rev-vdW-DF2 predicts that the band of the symmetric Mo-F stretch of F bonded to Mo (one mode per cell) at the reacting site after the step O-MoF5* + H2O → O-MoF4(OH)* + HF (earlier: MoF6 binds at O-H and loses F as HF) on (0001)-oriented α-Al2O3 with a hydroxylated surface (15.3 bridging OH sites/nm²) (1.4 nm² cell) (remark: such values missed their lab check in r2SCAN+rVV10; the product may have lower forms; less sure, as it couples to atoms that were held) has a wave number (harmonic) of 614 cm^-1. r²SCAN+rVV10 gives the band of the antisymmetric B-Cl stretch of Cl bonded to B (mixed with the skeletal bend at B bonded to two Cl and O; one mode per cell) at the reacting site after the step O-SiMe3* + BCl3 → O-BCl2* + SiMe3Cl (earlier: SiMe3(NMe2) binds at O-H and loses NMe2 as HNMe2) on α-cristobalite SiO2(101) with a single-silanol density of 4.9 nm⁻² (1.6 nm² cell) (remark: such values missed their lab check in r2SCAN+rVV10; the product may have lower forms) a wave number (harmonic) of 900 cm^-1. rev-vdW-DF2 gives the band of the Ir-Si stretch of Si bonded to three C and Ir (mixed with the skeletal bend at Si bonded to three C and Ir; one mode per cell) at the reacting site before the step Cl* + SiMe3* → SiMe3Cl (earlier: SiMe3Cl dissociates at its bond to Cl) on clean (111) surface of iridium (1.0 nm² cell) (remark: such values missed their lab check in r2SCAN+rVV10) a wave number (harmonic) of 303 cm^-1. HSE06 at r²SCAN's lattice predicts that phosphorus incorporated on the carbon sublattice paired with a silicon antisite on the carbon site in 4H-silicon carbide (4H polytype, charge +1, Cs symmetry, local vibrational mode: the highest of 3, in a phonon gap) (remark: its lab check passed, but had no case like this) has a wave number within the harmonic approximation of 687 cm^-1. PBEsol predicts that the band of the C-C stretch of CH2 bonded to C and Si (mixed with the rock of CH3 bonded to C; wag of CH2 bonded to C and Si; the higher in wavenumber of 2 such; one mode per cell) at the reacting site after the step O-H* + Si(nPr)Cl3 → O-Si(nPr)Cl2* + HCl on hydroxyl-terminated monoclinic HfO2(-111) with 2.3 terminal and 2.3 bridged OH per nm² (1.3 nm² cell) (remark: such values missed their lab check in r2SCAN+rVV10; the product may have lower forms) has a wave number (harmonic) of 1061 cm^-1. PBEsol predicts that the band of the bend of OH bonded to two Zn (mixed with the bend of OH bonded to Ga; the higher in wavenumber of 2 such; one mode per cell) at the reacting site after the step O-HfCl3* + H2O → O-HfCl2(OH)* + HCl (earlier: HfCl4 binds at O-H and loses Cl as HCl) on a-InGaZnO4 (6.9 OH/nm²) (1.2 nm² cell) (remark: such values missed their lab check in r2SCAN+rVV10; one small patch, and a learned potential made the glass; other bonds also changed, which the equation doesn't show; the product may have lower forms) has a wave number (harmonic) of 923 cm^-1. PBEsol gives the band of the scissor of NH2 bonded to Si (7 modes per cell) at the reacting site before the step N-H* + HfI4 → N-HfI3* + HI on β-Si3N4(0001) with 6.0 NH2/nm² and 6.0 NH/nm² (1.5 nm² cell) (remark: such values missed their lab check in r2SCAN+rVV10) an intensity-weighted centroid of the harmonic frequencies of 1449 cm^-1. rev-vdW-DF2 gives the band of the rock of CH3 bonded to three Mo (the higher in wavenumber of 2 such; one mode per cell) at the reacting site after the step AlMe2(OiPr) → AlMe(OiPr)* + Me* on clean (110) surface of molybdenum (1.1 nm² cell) (remark: such values missed their lab check in r2SCAN+rVV10; the product may have lower forms) a wave number (harmonic) of 583 cm^-1.